Simulation summary

compound & case & theory & remark & Arrhenius desorption activation energy of the intact molecule at 250 °C [eV] & log10 of the first-order rate constant for molecular desorption in s⁻¹ at 150 °C & log10 of the first-order rate constant for molecular desorption in s⁻¹ at 250 °C & log10 of the first-order rate constant for molecular desorption in s⁻¹ at 350 °C \\
\hline
amorphous SiO₂ surface bearing 4.1 OH groups per nm² & bis(ethylcyclopentadienyl)ruthenium adsorbed on a full inhibitor layer of butyl(dimethylamino)dimethylsilane (bound by SiMe2(nBu)(NMe2) + H* → SiC6H15* + C2H7N; 2.1 per nm²), less one molecule per cell,, 1.45 nm² surface unit cell & transition-state theory on ωB97M-V//r2SCAN+rVV10 & not checked against measurements; one patch of a glass that a learned potential made; the slab has a lower form; with estimated vibrations & 1.13 & 4.8 & 7.4 & 9.1 \\